Calculated properties

Within transition-state theory on r2SCAN+rVV10, the etch step *RuF2 + *F → RuF3(g) (the Ru is an adatom, and takes F from the terrace) on RuAl(110) with 1.0 F per nm² on its terrace (1.00 nm² cell) (remark: not checked against measurements; a higher saddle may lie on the way; r2SCAN+rVV10's magnetism here may be an artefact; the products lie above the transition state) is found to have a log10 k for crossing the barrier at 25 °C (k in s⁻¹) of -3.4, a log10 k for crossing the barrier at 250 °C (k in s⁻¹) of 3.5 and a log10 k for crossing the barrier at 600 °C (k in s⁻¹) of 7.2.
The reaction O-WF5* + AlMe3 → O-WMeF4* + AlMe2F (ligand swap with a co-reactant; following O-H* + WF6 → O-WF5* + HF; the grafted W is bonded to one O of the surface) on hydroxylated α-cristobalite SiO<sub>2</sub>(101) with 4.9 single silanols per nm² (cell cross-section 1.63 nm² parallel to the surface) was studied in transition-state theory on r2SCAN+rVV10 (remark: not checked against measurements; a higher saddle may lie on the way; a lower path may exist), where its log10 of the surface reaction rate constant in s⁻¹, starting from the adsorbed state, at 400 °C equals 5.6.
The reaction O-H* + Zr(MeCp)2Me(OMe) → O-Zr(MeCp)2(OMe)* + CH4 (first ligand exchange) on hydroxylated α-Al2O3(0001), with 15.3 bridging OH per nm² (1.37 nm² cell) was studied in transition-state theory on rev-vdW-DF2//r2SCAN+rVV10 (remark: r2SCAN+rVV10 missed its lab check on barriers; a higher saddle may lie on the way; a lower path may exist; crowded by its periodic images), where its base-10 logarithm of the forward reaction rate constant (s⁻¹) from the adsorbed complex at 100 °C equals -7.9, its base-10 logarithm of the forward reaction rate constant (s⁻¹) from the adsorbed complex at 200 °C equals -3.5, its base-10 logarithm of the forward reaction rate constant (s⁻¹) from the adsorbed complex at 300 °C equals -0.7 and its base-10 logarithm of the forward reaction rate constant (s⁻¹) from the adsorbed complex at 400 °C equals 1.3.
Within transition-state theory on ωB97M-V//r2SCAN+rVV10, the reaction O-H* + InMe3 → O-InMe2* + CH4 (first ligand exchange) on Si<sub>0.5</sub>Ge<sub>0.5</sub>(100) with Si–OH and Ge–H on each Si–Ge dimer, placed on alternate sides of the dimer row (cell cross-section 1.22 nm² parallel to the surface) (remark: r2SCAN+rVV10 missed its lab check on barriers; one random arrangement of the alloy) is found to have a log10 of the surface reaction rate constant in s⁻¹, starting from the adsorbed state, at 300 °C of 5.3 and a log10 of the surface reaction rate constant in s⁻¹, starting from the adsorbed state, at 400 °C of 6.4.